{"formula": "the reaction AlCl* → Al* + Cl* on Cu(111)", "xc": "rev-vdW-DF2", "TS Al···Cl distance (bond cleavage) [Å]": 3.06, "ν_imag of the transition state (magnitude, slab frozen) [1/cm]": 26, "net QTAIM charge on the adsorbate in the transition state [e]": 0.25, "ZPE(TS) − ZPE(reactant state) [eV]": -0.03}